{"compound": "Pt4AlGa", "space_group": "Pmc21, #26", "method": "DFT-HSE06", "remark": "doubtful: it includes the strain energy of another functional's geometry", "formation energy [eV per atom]": -0.80}
{"compound": "Zr5TaGe4", "space_group": "P4/m, #83", "method": "DFT-PBEsol", "formation energy [eV per atom]": -0.84}